First-principles data

Calculations on TiNb5 (C2/m) with DFT-r2SCAN yield a mean first-shell distance at the Nb site of 3.021 Å.